Computed values

Within HSE06@PBE, inverse spinel MgGa₂O₄ in No. 74 is found to have a computed width of the largest electronic gap close to EF of 4.473 eV and a computed E_LUMO − E_HOMO of 4.473 eV.
Within PBEsol, Cd_Ag in tetragonal zirconium silver copper silicide (Zr₂AgCuSi₄) in No. 115 (substitution level 1/4) is found to have a N(E) within ~0.4 eV of EF of 0.314 states/eV per atom.
The (1 0 0) facet of monoclinic WGeSi in No. 12 (film 4.0 angstroms in thickness) was studied in r2SCAN, where its N(E) within ~0.2 eV of EF equals 0.894 states/eV per atom.
Within r2SCAN, Nᵢ (q = 0) in β-MoB₂ (supercell of 24 atoms, under molybdenum-rich conditions) is found to have a defect formation enthalpy ΔHf of 3.2 eV.
Within r2SCAN, Zn substituting for Al in Al2Cu in P-3m1 (25% Zn) is found to have a unit-cell parameter a of 2.788 angstrom, a lattice parameter c of 6.226 angstrom, an average distance from the impurity site to the 12 nearest atoms of 2.721 angstrom and a relative variation of the volume per atom of -1.974 %.
The (0001) facet of trigonal intermetallic CoNi₂ in No. 164 (film 6.0 angstroms in thickness) was studied in LDA (remark: doubtful: it includes the strain energy of another functional's geometry), where its E_surf equals 2.4 J m-2.
Within PBE+D3(BJ), monoclinic Sn₃Si₂GeO₁₂ in No. 3 is found to have a computed energy band gap of 2.6 eV.
N_C in rhombohedral zirconium carbide (Zr₃C₂) in No. 167 (with 25% nitrogen) was studied in r2SCAN+rVV10, where its N(E) within ~0.4 eV of EF equals 0.593 states/eV per atom.
orthorhombic intermetallic Hf₃Zr in No. 44 was studied in PBE, where its heat of formation equals 0.0 eV/atom.
Within PBE, Al_In (q = 0) in monoclinic indium gallium aluminum nitride (InGaAl₂N₄) in No. 6 (pure-element reservoirs, 32-atom supercell) is found to have a defect formation enthalpy ΔHf of -3.5 eV.
tetragonal Ga₂AlPAs₂ in No. 119 was studied in PET-OMat-S (machine-learned potential), where its bulk modulus B0 equals 66 GPa.
cubic GeC₇ in No. 215 was studied in r2SCAN+rVV10, where its computed width of the largest electronic gap close to EF equals 2.586 eV and its computed E_LUMO − E_HOMO equals 2.586 eV.
Within r2SCAN, Sb substituting for Si (site 1 of 3) in Ge5Si3 in R3m (1 in 12) (remark: doubtful: it includes the strain energy of another functional's geometry) is found to have an energy of substitution of 1.0 eV.
Within PBEsol, NaLiCu2O2 in Immm is found to have a mean Na–neighbor distance (4 nearest neighbors) of 2.268 angstrom.
Within PBE+D3(BJ), a two-dimensional crystal of monoclinic CuClBr in No. 8 (N = 5 layers) is found to have a cleavage energy Ecl of 0.3 J m-2.
The (11-20) facet of trigonal yttrium scandium aluminum nitride (YScAlN₃) in No. 156 (film 8.0 angstroms in thickness) was studied in PET-OMat-S (machine-learned potential), where its E_surf equals 2.0 J m-2.